{"compound": "bixbyite In2O3", "space_group": "Ia-3", "system": "defect pair of an aluminum substitutional on indium and a molybdenum substitutional on indium, charge +1, spin 1, on the In site with 6 O at a mean 2.18 Å and the In site with 6 O at a mean 2.19 Å, about C1 symmetry, nucleus: In with 6 O at 2.12 to 2.26 Å, 3.3 Å from the atom with the most spin", "method": "r2SCAN on HSE06 geometries", "remark": "the isotropic part lacks core polarization", "¹¹⁵In isotropic hyperfine constant [MHz]": 147, "¹¹⁵In dipolar hyperfine coupling T (A∥ = A_iso + 2T) [MHz]": 1.68}